With r2SCAN+rVV10, we obtain for triclinic C14H26CuO20S2 (P-1) a fully spin-polarised energy range at the top of the valence band of 0.00 eV and an energy separation between the spin-up and spin-down conduction band minima of 1.64 eV.
Calculations on orthorhombic LiFeP3O9 (P212121) with r2SCAN+U yield a fully spin-polarised energy range at the top of the valence band of 1.65 eV and an energy separation between the spin-up and spin-down conduction band minima of 0.38 eV.
With r2SCAN+rVV10, we obtain for orthorhombic Cs2VSe3 (Cmcm) a fully spin-polarised energy range at the top of the valence band of 0.11 eV and an energy separation between the spin-up and spin-down conduction band minima of 0.58 eV.
With r2SCAN, we obtain for La3CoInS7 (P63) a fully spin-polarised energy range at the top of the valence band of 0.05 eV and an energy separation between the spin-up and spin-down conduction band minima of 2.00 eV.
With r2SCAN+U, we obtain for trigonal CsRbNpCl6 (P-31c) a fully spin-polarised energy range at the top of the valence band of 0.51 eV and an energy separation between the spin-up and spin-down conduction band minima of 0.65 eV.
With r2SCAN+U, we obtain for tetragonal Mg2VF6 (P42/mnm) a fully spin-polarised energy range at the top of the valence band of 4.96 eV and an energy separation between the spin-up and spin-down conduction band minima of 0.29 eV.
Calculations on Rb2LiYbF6 (Fm-3m) with r2SCAN yield a fully spin-polarised energy range at the top of the valence band of 0.93 eV and an energy separation between the spin-up and spin-down conduction band minima of 4.95 eV.
With r2SCAN+U, we obtain for tetragonal CuMnFeO4 (P4122) a fully spin-polarised energy range at the top of the valence band of 0.39 eV and an energy separation between the spin-up and spin-down conduction band minima of 1.34 eV.
With r2SCAN+U, we obtain for Tl2Mn(SeO4)2·6H2O (P21/c) a fully spin-polarised energy range at the top of the valence band of 1.30 eV and an energy separation between the spin-up and spin-down conduction band minima of 0.00 eV.
Calculations on monoclinic CaLaCoFeO6 (Pc) with r2SCAN+U yield a fully spin-polarised energy range at the top of the valence band of 0.55 eV and an energy separation between the spin-up and spin-down conduction band minima of 0.47 eV.
With r2SCAN+rVV10, we obtain for triclinic C11H9CuN2O6P (P-1) a fully spin-polarised energy range at the top of the valence band of 0.34 eV and an energy separation between the spin-up and spin-down conduction band minima of 0.25 eV.
Calculations on Mn2O(PO4) (Pnma) with r2SCAN+U yield a fully spin-polarised energy range at the top of the valence band of 1.67 eV and an energy separation between the spin-up and spin-down conduction band minima of 1.97 eV.